Calculated properties

Compound & Space group & System & Method & Remark & Conduction band minimum below the vacuum level [eV] & experiment \\
\hline
SnGeSiN4 & - & (100) film, about 14 Å thick (on the ordered crystal's own axes) & DFT-PBEsol & - & 4.87 & - \\
orthorhombic ordered CdSe0.5S0.5 & Pmn21 & (100) slab, 4.3 Å thick film & RPBE & - & 3.69 & - \\
chalcopyrite-type CuPN2 & - & (110) slab, 4.6 Å thick film & DFT (r2SCAN) & - & 3.98 & - \\
orthorhombic CsCNS & Pnma & (100) slab, 4.0 Å thick film & DFT (r2SCAN) & - & 1.12 & - \\
SnO2 & - & (110) film, about 7 Å thick & HSEsol & - & 5.13 & - \\
orthorhombic perovskite LaScO3 & - & (001) slab, 8.5 Å thick film & DFT-PBEsol & - & 2.15 & - \\
cubic InN & - & (110) slab, 10.7 Å thick film & DFT-PBE & - & 4.80 & InN (P63mc): electron affinity = 5.8 eV \\
KO4Cl & - & (001)-oriented slab, ≈7 Å thick, O → S substitution at the outermost O sites & DFT (LDA) & - & 3.71 & - \\
zinc-blende InP & F-43m & (110) surface, 8.4 Å film & PBE+D3 & - & 4.03 & electron affinity = 4.38 eV (single crystal, (110) face, photoelectric threshold minus gap) \\
chalcopyrite ZnSnAs2 & - & (110) slab, 4.1 Å thick film & DFT-PBEsol & - & 4.27 & - \\
Ga2GeTe & R3m & (11-20) surface, 4.2 Å film & DFT-PBE & - & 3.67 & - \\
orthorhombic TiO2 & Pnma & (010) slab, 7.4 Å thick film & RPBE+U & - & 3.59 & TiO2 (phase not stated): electron affinity = 4.1 eV \\
3C-SiC & F-43m & (110) slab, 15.4-Å-thick slab passivated with hydrogen & DFT-PBEsol & - & 3.47 & - \\
monoclinic ordered PbSe0.6Te0.4 & C2/m & (100) slab, 12.7 Å thick film & DFT (LDA) & - & 4.19 & - \\
t-ZrO2 & - & (100) slab, 7.2 Å thick film & hybrid DFT (HSE06) & - & 1.92 & ZrO2 (phase not stated): electron affinity = 2.5 eV \\
rhombohedral ordered InTe0.5Se0.5 & R3m & free-standing 2D crystal, layer count 1 & PBE+D4 & doubtful & 4.13 & - \\